First-principles data

Q: What does r2SCAN give for PbO(11-20) (space group R-3)?
A: The surface formation energy is 0.18 J/m^2.

Task: estimate the HSEsol result for CuP15 (space group P21/c).
Answer: formation energy per atom -0.04 eV per atom

Task: estimate the r2SCAN result for ScTaFe2(221) (space group Fm-3m).
Answer: work function 3.53 eV

Task: estimate the r2SCAN+rVV10 result for Cu2CdSiSe2S2 (space group C2).
Answer: mean atomic volume 20.4 Å3/atom

Task: estimate the r2SCAN+rVV10 result for the (101) surface of NaLiCdSiTe4 (space group I-4) (remark: may be polar).
Answer: surface formation energy 0.36 J/m^2

Q: What does r2SCAN+U give for Ca4Fe14O25(0001) (space group R32)?
A: The surface formation energy is 1.43 J/m^2.

Task: estimate the r2SCAN+D4 result for Ge3AsTe6 (space group P21/m).
Answer: calculated bandgap 0.00 eV

Task: estimate the HSE06 result for La4O5Te (space group I-4m2).
Answer: calculated bandgap 2.09 eV

Q: What does r2SCAN give for Ni2CuAl3 (space group Cmmm)?
A: The mean atomic volume is 12.1 Å3/atom.

Q: What does HSE06 give for ZnSe (space group P3)?
A: The calculated bandgap is 2.54 eV.
Measurements on ZnSe (F-43m) find a band gap of 2.58 eV (298 K).

Task: estimate the r2SCAN result for Hf2TiO6 (space group Pbca).
Answer: formation energy per atom -3.60 eV per atom

Task: estimate the r2SCAN, against HSE06's band edges result for H in an interstitial position in Y2Be2O5 (space group P-1).
Answer: defect donor level below the conduction band edge 1.87 eV, energy of the defect's acceptor level (E_VBM = 0) 3.80 eV, depth of the deepest CTL from the closest band edge 1.87 eV and ΔE_form(H_i, q = +1, E_F = E_VBM) for a H2 gas reservoir -2.43 eV

Task: estimate the r2SCAN+rVV10 result for C3S2 (space group Cmce).
Answer: mass density 1.62 g/cm³, E_hull (compound itself excluded from the hull) 661 meV per atom and atomisation energy per atom 5.20 eV per atom

Task: estimate the r2SCAN result for ErPt2Al3(11-20) (space group P6/mmm).
Answer: surface formation energy 1.74 J/m^2

Task: estimate the r2SCAN result for RbBa2La5Cu10Au2 (space group R-3m).
Answer: formation energy per atom -0.27 eV per atom

Q: What does HSE06 give for Mg6B14O26(SO4) (space group R3)?
A: The calculated bandgap is 6.56 eV.

Q: What does r2SCAN give for ScMo3 (space group P4/nmm)?
A: The formation energy per atom is 0.01 eV per atom.

Q: What does r2SCAN give for K2BiPaO6 (space group Pm-3m)?
A: The mean atomic volume is 15.6 Å3/atom.

Q: What does r2SCAN+rVV10 give for Rb4CrSe4(100) (space group P42/nmc)?
A: The surface formation energy is 0.28 J/m^2.

Task: estimate the r2SCAN+rVV10 result for CuGa3Se5 (space group P1).
Answer: net spin moment 0.00 μB/atom

Task: estimate the r2SCAN+rVV10 result for MnIn17Ga18As35S (space group Pm).
Answer: mean atomic volume 25.1 Å3/atom

Task: estimate the r2SCAN+DMFT at 600 K with a fixed double counting, paramagnetic result for Fe5GaB2 (space group I4/mcm) (double counting: fixed, kelvin: 600).
Answer: charge gap of the paramagnetic DMFT solution 0.0 eV

Task: estimate the r2SCAN+rVV10 result for LaTa3W3MoSe14 (space group P-6).
Answer: formation energy per atom -0.88 eV per atom

Q: What does r2SCAN give for NiCu7Al6 (space group R-3m)?
A: The mass density is 6.34 g/cm³, the E_hull (compound itself excluded from the hull) is 26 meV per atom, the atomisation energy per atom is 4.11 eV per atom and the DOS at E_F is 0.18 per eV per atom.